{"compound": "a-SiO2 with a surface OH coverage of 4.1 per nm²", "system": "reaction O-H* + Si(OH)(OtBu)3 → O-Si(OH)(OtBu)2* + tBuOH (Si(OH)(OtBu)3 = tris(tert-butoxy)(hydroxy)silane), supercell area of 1.45 nm²", "method": "HSE06-D3(BJ)//r2SCAN+rVV10", "remark": "not checked against measurements; one patch of a glass that a learned potential made; the slab has a lower form", "ΔE_rxn (separated reactants → adsorbed products) [eV]": -1.67, "ΔE, separated reactants → separated products [eV]": -1.21, "ΔE_des (gaseous product) [eV]": 0.46}
{"compound": "O-transfer step from adsorbed CHCO to the Mo(111) surface, CHCO* → CHC* + O*", "method": "rev-vdW-DF2", "remark": "not checked against measurements", "ΔE_rxn (species adsorbed separately) [eV]": -1.09}
{"compound": "elementary step NH(ads) + O(ads) → OH(ads) + N(ads) on Ir(211)", "method": "optB88-vdW//rev-vdW-DF2", "remark": "not checked against measurements", "ΔE_rxn (species adsorbed separately) [eV]": 0.15}
{"compound": "N-transfer step from adsorbed CH2N to the Ru(10-11) surface, CH2N* → CH2* + N*", "method": "optB88-vdW//rev-vdW-DF2", "remark": "not checked against measurements", "ΔE_rxn (species adsorbed separately) [eV]": -0.39}
{"compound": "breakdown of P(CH3)3 already adsorbed on copper (111) into P(CH3)2* and CH3*", "method": "r2SCAN+rVV10//rev-vdW-DF2", "remark": "not checked against measurements", "ΔE_rxn (species adsorbed separately) [eV]": 0.63}
{"compound": "breakdown of CFCO already adsorbed on rhodium (211) into CF* and CO*", "method": "optB88-vdW//rev-vdW-DF2", "remark": "not checked against measurements", "ΔE_rxn (species adsorbed separately) [eV]": -1.05}